Compound, Case, Method, Remark, Mean phonon-defect scattering rate τ⁻¹ at a frequency of 2 THz [ns⁻¹], Mean phonon-defect scattering rate τ⁻¹ at a frequency of 3 THz [ns⁻¹], Mean phonon-defect scattering rate τ⁻¹ at a frequency of 4 THz [ns⁻¹], Mean phonon-defect scattering rate τ⁻¹ at a frequency of 6 THz [ns⁻¹], Mean phonon-defect scattering rate τ⁻¹ at a frequency of 8 THz [ns⁻¹], Mean phonon-defect scattering rate τ⁻¹ at a frequency of 12 THz [ns⁻¹]
3C-silicon carbide, "Cu_Si, defect charge -1, spin moment 2 μ_B, concentration 1·10²⁰ cm⁻³, neglecting scattering by free electrons and holes", r2SCAN + T-matrix and Boltzmann transport, "this method missed its lab check on dopants that give free carriers; the defect's scattering is probably a little low; leaves out scattering by the defect's spin or reorientation; rough, as its electronic state depends on the k-points; sensitive to a small gap between the defect's levels", 13, 420, 320, 260, 140, 110